DFT results

When Ca9In10Ge12O48 in #22 is calculated with r²SCAN, the formation energy from the elements is -2.3 eV atom⁻¹.

We ran r²SCAN on BaIn4O7 in C2/c and found that its formation energy from the elements is -1.9 eV atom⁻¹.

When Cs4Rb10Si4Te3F24 in R-3m is calculated with r²SCAN, the formation energy from the elements is -3.0 eV atom⁻¹.

We ran r²SCAN0 on Mg15PtO16 in P42/mmc and found that its formation energy from the elements is -2.1 eV atom⁻¹.

We ran r²SCAN on Ti3BN in C2/m and found that its formation energy from the elements is -1.2 eV atom⁻¹.

We ran r²SCAN on Sc2Th2O7 in #227 and found that its formation energy from the elements is -3.9 eV atom⁻¹.

When FeNi2 in #51 is calculated with r²SCAN, the formation energy from the elements is -0.1 eV atom⁻¹.

We ran r²SCAN on Ti3C2Sb in #164 and found that its formation energy from the elements is -0.8 eV atom⁻¹.